DFT results

Formula, Space group, Theory, Elastic shear modulus [GPa], Young modulus [GPa]
CsRbKSnBS5, P-1, r2SCAN+rVV10, 9, 24
CaMg2B30C6N24, P-3, r2SCAN, 82, 201
strontium platinum oxide (SrPtO3), "Pbca, no. 61", r2SCAN, 41, 106
ruthenium silicide (RuSi), "Pnma, no. 62", r2SCAN, 115, 297
TlSr2NbO6, P21/c, r2SCAN, 59, 155
Li2Mg2HfO5, C2/m, r2SCAN, 97, 233
AlIn3Cs4Si2P8, "P222, no. 16", r2SCAN+rVV10, 21, 52
KLi8Ba15Sc8Si16, P1, r2SCAN+rVV10, 20, 51
SbAsO4, "P21/m, no. 11", r2SCAN+D4, 21, 53
BaSiS3, "Pnma, no. 62", r2SCAN, 25, 61
Ir2Pt2Cu intermetallic, "P-3m1, no. 164", LDA, 119, 318
MoNb2CN2, "P-6m2, no. 187", r2SCAN, 231, 565
nickel boride (NiB), "I41/amd, no. 141", r2SCAN, 114, 302
barium molybdenum fluoride (BaMoF6), "P-1, no. 2", r2SCAN, 25, 63
cadmium rhenium oxide (Cd2Re2O7), "Fd-3m, no. 227", r2SCAN+rVV10, 90, 232
HfFeCo2 intermetallic, "P4/mmm, no. 123", r2SCAN, 94, 238
Y5Ru3 intermetallic, "P4/mmm, no. 123", r2SCAN, 32, 82
Ga3AlO6, Pna21, r2SCAN+rVV10, 86, 226
Sr3Lu2Si3O12, Ia-3d, r2SCAN+rVV10, 72, 183
YAlB2O6, "Ibam, no. 72", r2SCAN, 53, 140
GeS, Ama2, r2SCAN+rVV10, 15, 38
Hf3Os2Au2, I4/mmm, r2SCAN, 81, 215
barium vanadium oxide (BaV2O6), "Pbcn, no. 60", r2SCAN, 21, 52
hafnium nickel antimonide (Hf3NiSb7), "Pnma, no. 62", r2SCAN, 55, 138